{"compound": "clean W(110)", "system": "reaction HfCp(NMe2)3 → C11H22HfN3* + H* (by C-H scission; HfCp(NMe2)3 = (cyclopentadienyl)tris(dimethylamido)hafnium) at a full inhibitor layer of aniline (bound by aniline → C6H6N* + ½ H2; 2.7 per nm²), less one molecule per cell,, 1.48 nm² of surface per supercell", "method": "r2SCAN+rVV10", "remark": "not checked against measurements; an unconfirmed saddle", "ETS − E(separated reactants) [eV]": -1.05, "ΔETS = ETS(with inhibitor) − ETS(without inhibitor), best site on each surface [eV]": 2.17}